an adatom of Bi on free-standing monolayer 2H-MoSe2 was studied in dielectric-dependent range-separated hybrid r2SCAN (remark: the defect holds the carrier little better than the perfect sheet does; such values missed their lab check), where its transition level above valence band (0/-1) equals 2.49 eV, its transition level below conduction band (0/-1) equals -0.05 eV and its transition level relative to the vacuum level (0/-1) equals -3.50 eV.
Interstitial Ti in 3R-MoS2 (R3m) was studied in r2SCAN+rVV10 with HSE06 band edges (remark: a lower state may be missing; less sure for a partly filled d or f shell; a charge may not be stable), where its transition level above valence band (+2/+1) equals 1.08 eV and its transition level below conduction band (+2/+1) equals 0.35 eV.
Within DD-PBE0 on r2SCAN geometries, an added ruthenium atom in sp²-hybridized amorphous BN (cell average, taking the minimum-energy configuration from each cell) (remark: not checked against measurements; the glass is a bond-switching model; this method may prefer other sites) is found to have a transition level above valence band (+2/+1) of 1.08 eV and a transition level above valence band (+1/0) of 2.14 eV.
Within hybrid DFT (HSE06), F<sub>i</sub> in CuAu-I GaAlAs<sub>2</sub> (ordered alloy) (remark: a lower state may be missing; this method missed its lab check) is found to have a transition level above valence band (+1/-1) of 0.21 eV and a transition level below conduction band (+1/-1) of 1.64 eV.
Rh_W defect in a free-standing 2H-WSe<sub>2</sub> monolayer was studied in hybrid DFT (HSE06) (remark: such values missed their lab check), where its transition level above valence band (+2/+1) equals -0.33 eV, its transition level below conduction band (+2/+1) equals 2.41 eV, its transition level relative to the vacuum level (+2/+1) equals -5.81 eV, its transition level above valence band (+1/0) equals 0.61 eV, its transition level below conduction band (+1/0) equals 1.46 eV and its transition level relative to the vacuum level (+1/0) equals -4.86 eV.
Er on Si's site in diamond cubic Si (Fd-3m) was studied in DD-RSH-CAM (remark: not converged with the cell's size; a charge may not be stable; this method missed its lab check; 4f levels left out), where its transition level above valence band (+1/0) equals 0.35 eV, its transition level below conduction band (+1/0) equals 0.73 eV, its transition level above valence band (0/-1) equals 0.53 eV and its transition level below conduction band (0/-1) equals 0.55 eV. In the lab, Si (Fd-3m) shows a defect level below the conduction band of 170 meV (for Er, donor, Er-related defect, thermal activation energy of photocurrent, junction photocurrent spectroscopy).
Cl on C's site next to a vacancy of C in 4H-SiC (P63mc) (on the quasi-cubic site of C and the quasi-cubic site of C, net spin 0 μB at charge +3 and 1 μB at charge +2, in a metastable form at charge +3) was studied in HISS (remark: this method missed its lab check), where its transition level above valence band (+3/+2) equals 1.28 eV and its transition level below conduction band (+3/+2) equals 2.40 eV.
Within dielectric-dependent range-separated hybrid r2SCAN, Re-for-W substitution in a freestanding monolayer of WSi<sub>2</sub>N<sub>4</sub> (remark: depends on the cell's size; such values missed their lab check) is found to have a transition level above valence band (+1/0) of 2.27 eV, a transition level below conduction band (+1/0) of 0.99 eV, a transition level relative to the vacuum level (+1/0) of -3.52 eV, a transition level above valence band (0/-1) of 3.09 eV, a transition level below conduction band (0/-1) of 0.17 eV and a transition level relative to the vacuum level (0/-1) of -2.71 eV.
Within DFT (r2SCAN), copper interstitial in hydrogenated SiCN glass, 39 at.% hydrogen (cell average, taking the minimum-energy configuration from each cell) (remark: not checked against measurements; the glass is a bond-switching model; an electronic state is unsure; inside a band) is found to have a transition level above valence band (+2/+1) of -0.54 eV.
B-for-Se substitution in a freestanding monolayer of InSe was studied in rev-vdW-DF2 (remark: such values missed their lab check), where its transition level above valence band (+2/+1) equals -0.71 eV, its transition level below conduction band (+2/+1) equals 2.17 eV, its transition level relative to the vacuum level (+2/+1) equals -6.87 eV, its transition level above valence band (+1/0) equals 0.41 eV, its transition level below conduction band (+1/0) equals 1.06 eV and its transition level relative to the vacuum level (+1/0) equals -5.75 eV.
Li on Zn's site next to Sn on In's site in InGaZnO4 (P2/m) (with its cations ordered, in its lowest form at each charge) was studied in HSEsol (remark: the pair may not be bound; not checked against measurements), where its transition level above valence band (+2/+1) equals 0.01 eV, its pressure coefficient of the transition level's height above the valence band (+2/+1) equals -26 meV/GPa and its pressure coefficient of the transition level's depth below the conduction band (+2/+1) equals 49 meV/GPa.
Within r2SCAN+rVV10, C replacing B next to a vacant N site in a free-standing h-BN monolayer (remark: such values missed their lab check) is found to have a transition level above valence band (+2/+1) of -1.16 eV, a transition level relative to the vacuum level (+2/+1) of -7.20 eV, a transition level above valence band (+1/0) of 1.22 eV, a transition level relative to the vacuum level (+1/0) of -4.82 eV, a transition level above valence band (0/-1) of 4.61 eV and a transition level relative to the vacuum level (0/-1) of -1.43 eV.
K<sub>i</sub> in zincblende InAs (#216) was studied in HSE06 + a hydrogenic model with r2SCAN's band mass (remark: a lower state may be missing; spin-orbit coupling matters here, and is left out; this method missed its lab check), where its transition level above valence band (+1/0) equals 0.43 eV and its transition level below conduction band (+1/0) equals 0.00 eV.
Within r2SCAN+rVV10 with HSE06 band edges, Ta<sub>i</sub> in 1T-HfS<sub>2</sub> (#164) (remark: a lower state may be missing; not converged with the cell's size; spin-orbit coupling matters here, and is left out; less sure for a partly filled d or f shell; an unsure finite-size correction; a charge may not be stable) is found to have a transition level above valence band (+5/+4) of 0.40 eV and a transition level below conduction band (+5/+4) of 1.46 eV.
the N_O defect in a-Ga-Zn-O (Ga/Zn = 1/1) (O site originally coordinated by two Ga at 1.84 and 1.86 Å and one Zn at 1.94 Å) was studied in hybrid DFT (HSE06) (remark: a learned potential made the glass; not checked against measurements, and a related check on crystals missed; one site in one model), where its transition level above valence band (+1/-1) equals 1.45 eV.
Within DD-RSH-CAM, N<sub>F</sub> in rhombohedral YOF (#166) (remark: the host's gap may be too wide) is found to have a transition level above valence band (-1/-2) of 4.59 eV and a transition level below conduction band (-1/-2) of 3.93 eV.
C<sub>i</sub> in FeSi-type RuSi (#198) was studied in hybrid DFT (HSE06) (remark: an unsure finite-size correction; a lower state may be missing; spin-orbit coupling matters here, and is left out; a charge may not be stable; this method missed its lab check), where its transition level above valence band (+2/0) equals 0.22 eV and its transition level below conduction band (+2/0) equals 0.53 eV.
Interstitial H in monoclinic ZrO2 (P21/c) was studied in r2SCAN with HSE06 band edges (remark: a lower state may be missing; the host's gap may be too narrow), where its transition level above valence band (+1/-1) equals 3.91 eV and its transition level below conduction band (+1/-1) equals 1.30 eV.
Si<sub>O</sub> in cuprite Cu<sub>2</sub>O was studied in r2SCAN with HSE06 band edges (remark: spin-orbit coupling matters here, and is left out; a charge may not be stable; the carriers probably lie mostly on the host's atoms), where its transition level above valence band (0/-1) equals 1.55 eV, its transition level below conduction band (0/-1) equals 0.48 eV, its transition level above valence band (-1/-2) equals 1.79 eV and its transition level below conduction band (-1/-2) equals 0.24 eV.
Within hybrid DFT (HSE06), Gd<sub>Zr</sub> in HfZrO<sub>4</sub> (#4) (ordered alloy) (remark: the host's gap may be too narrow; not checked against measurements; 4f levels left out) is found to have a transition level above valence band (+1/-1) of 0.80 eV and a transition level below conduction band (+1/-1) of 4.94 eV.
Within DD-r2SCAN, Mn on C's site in C (Fd-3m) (in its lowest form at each charge) is found to have a transition level above valence band (0/-1) of 3.23 eV, a pressure coefficient of the transition level's height above the valence band (0/-1) of 2 meV/GPa and a pressure coefficient of the transition level's depth below the conduction band (0/-1) of 4 meV/GPa.
Within HISS, Pt<sub>i</sub> in β-Si<sub>3</sub>N<sub>4</sub> (spin state with total moment 0 μB for defect charge 0 and 1 μB for defect charge -1) (remark: one charge is never the lowest (negative U); this method missed its lab check) is found to have a transition level above valence band (0/-1) of 4.97 eV and a transition level below conduction band (0/-1) of 1.65 eV.
Within DFT (r2SCAN), S on O's site in bixbyite In2O3 (Ia-3) (net spin 1 μB at charge +1 and 0 μB at charge 0) (remark: one charge is never the lowest (negative U); this method missed its lab check) is found to have a transition level above valence band (+1/0) of 0.44 eV and a transition level below conduction band (+1/0) of 1.23 eV.
Within DD-RSH-CAM, Cr<sub>Ge</sub> in diamond-cubic Ge (#227) (remark: an unsure finite-size correction; spin-orbit coupling matters here, and is left out; less sure for a partly filled d or f shell; this method missed its lab check) is found to have a transition level above valence band (0/-1) of 0.23 eV and a transition level below conduction band (0/-1) of 0.48 eV. Experimentally, Ge (Fd-3m) has a defect level above the valence band of 0.12 eV (for Cr, 300 K, acceptor).
a vacancy of Hf in free-standing monolayer 1T-HfSe2 was studied in r2SCAN+rVV10 (remark: one charge is never the lowest in HSE06 (negative U); such values missed their lab check), where its transition level above valence band (0/-1) equals 0.74 eV, its transition level below conduction band (0/-1) equals 0.21 eV, its transition level relative to the vacuum level (0/-1) equals -5.16 eV, its transition level above valence band (-1/-2) equals 0.65 eV, its transition level below conduction band (-1/-2) equals 0.30 eV and its transition level relative to the vacuum level (-1/-2) equals -5.25 eV.
Li<sub>Mg</sub> in MgO (#225) was studied in hybrid DFT (HSE06) (remark: the host's gap may be too narrow; not checked against measurements), where its transition level above valence band (0/-1) equals 0.38 eV and its transition level below conduction band (0/-1) equals 6.15 eV. Experimentally, MgO (Fm-3m) has a defect level above the valence band of 0.6 eV (for Li, acceptor on Mg site, hole release energy).
Pd on Pt's site beside a vacancy of Se in free-standing monolayer 1T-PtSe2 was studied in r2SCAN+rVV10 (remark: such values missed their lab check), where its transition level above valence band (+1/0) equals 0.05 eV, its transition level below conduction band (+1/0) equals 1.52 eV, its transition level relative to the vacuum level (+1/0) equals -5.90 eV, its transition level above valence band (0/-1) equals 1.36 eV, its transition level below conduction band (0/-1) equals 0.21 eV and its transition level relative to the vacuum level (0/-1) equals -4.59 eV.
Sn<sub>Bi</sub> in Aurivillius-phase SrBi<sub>2</sub>Ta<sub>2</sub>O<sub>9</sub> (#36) was studied in DD-RSH-CAM (remark: this method missed its lab check), where its transition level above valence band (+1/-1) equals 3.01 eV and its transition level below conduction band (+1/-1) equals 1.46 eV.
Within hybrid DFT (HSE06), interstitial W in HfSiO4 (I41/amd) (remark: a lower state may be missing; spin-orbit coupling matters here, and is left out; less sure for a partly filled d or f shell; an unsure finite-size correction; the host's gap may be too narrow; this method missed its lab check) is found to have a transition level above valence band (+6/+5) of 1.49 eV and a transition level below conduction band (+6/+5) of 5.72 eV.
C<sub>Al</sub> in corundum (Al<sub>2</sub>O<sub>3</sub>) was studied in hybrid DFT (HSE06) (remark: an unsure finite-size correction; the host's gap may be too narrow; this method missed its lab check), where its transition level above valence band (-4/-5) equals 6.67 eV and its transition level below conduction band (-4/-5) equals 1.44 eV.
Within hybrid DFT (HSE06), N<sub>i</sub> in MgAl<sub>2</sub>O<sub>4</sub> spinel (#227) (remark: a lower state may be missing; the host's gap may be too narrow; this method missed its lab check) is found to have a transition level above valence band (+3/+1) of 1.53 eV, a transition level below conduction band (+3/+1) of 5.65 eV, a transition level above valence band (+1/0) of 2.69 eV, a transition level below conduction band (+1/0) of 4.49 eV, a transition level above valence band (0/-1) of 3.76 eV and a transition level below conduction band (0/-1) of 3.43 eV.
Co<sub>i</sub> in wurtzite GaN (#186) (spin state with total moment 3 μB for defect charge +2 and 2 μB for defect charge +1) was studied in DFT (r2SCAN) (remark: this method missed its lab check), where its transition level above valence band (+2/+1) equals 0.48 eV and its transition level below conduction band (+2/+1) equals 1.89 eV.